When Ga2Al2AsP3 (Fmm2) is calculated with GW (G0W0@PBE), the theoretical VBM–CBM gap is 1.95 eV.